Computed values

Formula & Space group & Case & Theory & Result & experiment \\
\hline
YLuZn₂P₂O₂ & P2/m & - & HSE06 & threshold energy for strong absorption (10 per micrometer) 3.451 eV; 589 nm reflectivity 24.77 %; optical constant n at 589 nm 2.982; extinction coefficient k at 589 nm 0.005; optical constant n at 193 nm 1.883; extinction coefficient k at 193 nm 2.558 & - \\
P₂S₃ & Pnma & - & MGGAC & threshold energy for strong absorption (10 per micrometer) 2.115 eV; optical constant n at 193 nm 1.874; extinction coefficient k at 193 nm 1.669 & - \\
TlSbF8 & Amm2 & - & HSE06 & threshold energy for strong absorption (10 per micrometer) 5.500 eV; 589 nm reflectivity 4.374 %; optical constant n at 589 nm 1.529; extinction coefficient k at 589 nm 0.000; optical constant n at 193 nm 1.658; extinction coefficient k at 193 nm 0.382 & - \\
CsRb2ReO4 & I-4 & -3.6% uniaxial strain along [110] & PBEsol & threshold energy for strong absorption (10 per micrometer) 3.316 eV; 589 nm reflectivity 14.37 %; optical constant n at 589 nm 2.203; extinction coefficient k at 589 nm 0.179; optical constant n at 193 nm 1.853; extinction coefficient k at 193 nm 0.499 & - \\
InGa3PSb3 & Amm2 & +1.5% biaxial strain in the (100) plane & r2SCAN & threshold energy for strong absorption (10 per micrometer) 1.522 eV; 589 nm reflectivity 40.85 %; optical constant n at 589 nm 4.147; optical constant n at 193 nm 0.909; extinction coefficient k at 193 nm 2.352 & - \\
alpha-PbO2-type SnO₂ & - & -2.4% uniaxial strain along [001] & LAK & threshold energy for strong absorption (10 per micrometer) 4.632 eV; 589 nm reflectivity 10.39 %; optical constant n at 589 nm 1.952; extinction coefficient k at 589 nm 0.000; optical constant n at 193 nm 2.168; extinction coefficient k at 193 nm 0.415 & unstrained SnO2 (rutile, P42/mnm): refractive index = 2.006 \\
Mg₄ZnHgAs₄ & P3m1 & - & TPSS & threshold energy for strong absorption (10 per micrometer) 1.426 eV; 589 nm reflectivity 44.41 %; optical constant n at 589 nm 4.427; extinction coefficient k at 589 nm 1.550; optical constant n at 193 nm 0.909; extinction coefficient k at 193 nm 2.360 & - \\
PbN₃Cl & P2₁/m & - & HSE06 & threshold energy for strong absorption (10 per micrometer) 3.938 eV; 589 nm reflectivity 15.08 %; optical constant n at 589 nm 2.270; extinction coefficient k at 589 nm 0.000; optical constant n at 193 nm 2.079; extinction coefficient k at 193 nm 1.541 & - \\
PbMg₂Cl₆ & P-31m & +1.12% shear strain between [1-100] and [11-20] & r2SCAN & threshold energy for strong absorption (10 per micrometer) 4.816 eV; 589 nm reflectivity 10.02 %; optical constant n at 589 nm 1.926; extinction coefficient k at 589 nm 0.000; optical constant n at 193 nm 1.719; extinction coefficient k at 193 nm 1.310 & - \\
Sr₄CaSnS₆ & C2/m & - & HSE06 & threshold energy for strong absorption (10 per micrometer) 3.719 eV; 589 nm reflectivity 17.27 %; optical constant n at 589 nm 2.422; extinction coefficient k at 589 nm 0.000; optical constant n at 193 nm 1.668; extinction coefficient k at 193 nm 1.271 & - \\
RbKNaAs & P63mc & - & HSEsol & threshold energy for strong absorption (10 per micrometer) 1.975 eV; 589 nm reflectivity 31.99 %; optical constant n at 589 nm 3.379; extinction coefficient k at 589 nm 0.836; optical constant n at 193 nm 0.732; extinction coefficient k at 193 nm 0.922 & - \\
PdTeO₃ & P2₁/m & +2% biaxial strain in the (001) plane & rev-vdW-DF2 & threshold energy for strong absorption (10 per micrometer) 1.748 eV; 589 nm reflectivity 28.48 %; optical constant n at 589 nm 3.033; extinction coefficient k at 589 nm 0.836; optical constant n at 193 nm 1.643; extinction coefficient k at 193 nm 1.493 & - \\
Ca₃As₂ & P6₃/mmc & - & r2SCAN & threshold energy for strong absorption (10 per micrometer) 2.496 eV; 589 nm reflectivity 25.72 %; optical constant n at 589 nm 3.046; extinction coefficient k at 589 nm 0.177; optical constant n at 193 nm 1.348; extinction coefficient k at 193 nm 1.596 & - \\
Pb₃Be₃S₂Se₄ & Cm & - & r2SCAN & threshold energy for strong absorption (10 per micrometer) 2.430 eV; 589 nm reflectivity 28.69 %; optical constant n at 589 nm 3.268; extinction coefficient k at 589 nm 0.340; optical constant n at 193 nm 1.805; extinction coefficient k at 193 nm 1.930 & - \\
Pb₂Cd₃SnSe₆ & P3m1 & - & LAK & threshold energy for strong absorption (10 per micrometer) 1.580 eV; 589 nm reflectivity 42.64 %; optical constant n at 589 nm 4.454; extinction coefficient k at 589 nm 1.146; optical constant n at 193 nm 1.104; extinction coefficient k at 193 nm 1.381 & - \\
Y2Ga4ScAlN8 & Amm2 & -3% uniaxial strain along [001] & r2SCAN & threshold energy for strong absorption (10 per micrometer) 3.517 eV; 589 nm reflectivity 20.63 %; optical constant n at 589 nm 2.664; extinction coefficient k at 589 nm 0.004; optical constant n at 193 nm 2.333; extinction coefficient k at 193 nm 1.797 & - \\